With EAM (force field), we obtain for WMo$_{10}$ in C2/m a mean atomic volume of 15.7 A^3/atom.
With PBEsol, we obtain for the (11$\bar{2}$0) facet of BaSrO$_2$ in P$\bar{6}$m2 (3.6 Å thin film) an electron affinity χ of 0.99 eV.
Calculations on SnSSe in P3m1 with r2SCAN+D3(BJ) yield a unit cell dimension a of 3.742 angstrom and a c-axis lattice parameter of 24.40 angstrom.
Calculations on a neutral Li interstitial in BaLaAuTe3 in P21/m (24-atom cell, from the pure elements) with WC (remark: doubtful: it includes the strain energy of another functional's geometry) yield an energy of formation of -0.78 eV.
Calculations on the (110) facet of CaYPt$_2$ in Amm2 (10.0 Å thin film) with HSE12s yield a computed electronic band gap of 0.00 eV.
Calculations on Ca$_3$Pd$_2$ in P4/mbm with HSE06 yield a DOS near E$_F$ (about ±0.4 eV) of 0.372 states/eV per atom.
With optB88-vdW, we obtain for a Si$_{\mathrm{Sb}}$ center (3-fold site) in BaSb$_3$ in C2/m (substitution level 1/24) (remark: doubtful: it includes the strain energy of another functional's geometry) a substitutional energy of 0.60 eV.
With r2SCAN+SOC, we obtain for the (11$\bar{2}$0) facet of TiTa$_2$NbMo$_4$ in R$\bar{3}$m (6.8 Å thin film) a work function φ of 4.70 eV.